First-principles data

elemental ruthenium (Fm$\bar{3}$m, no. 225), under uniaxial strain perpendicular to (110), in-plane lattice parameters fixed / RPBE (remark: past the first instability in r2SCAN) / true tensile stress σ at ε = 24%: 46.2 GPa / true tensile stress σ at ε = 27%: 45.0 GPa